{"compound": "C16H17BrO4", "space_group": "No. 4", "method": "r2SCAN+rVV10", "heat of formation [eV atom⁻¹]": -0.23}
{"compound": "CsRbPdCl4", "space_group": "Pmmm", "method": "r2SCAN+rVV10", "heat of formation [eV atom⁻¹]": -1.68}
{"compound": "LaEu4O5", "space_group": "I4/mmm", "method": "r2SCAN", "heat of formation [eV atom⁻¹]": -3.03}
{"compound": "CsRbSiSeS2", "space_group": "No. 12", "method": "r2SCAN+rVV10", "heat of formation [eV atom⁻¹]": -1.28}
{"compound": "C9H14O5", "space_group": "No. 4", "method": "r2SCAN+rVV10", "heat of formation [eV atom⁻¹]": -0.43}
{"compound": "Ni8Pt2Ge", "space_group": "No. 12", "method": "r2SCAN", "heat of formation [eV atom⁻¹]": -0.11}
{"compound": "EuUBr6", "space_group": "No. 15", "method": "r2SCAN+rVV10", "heat of formation [eV atom⁻¹]": -1.87}
{"compound": "Sr2HfGeO6", "space_group": "No. 123", "method": "r2SCAN", "heat of formation [eV atom⁻¹]": -3.02}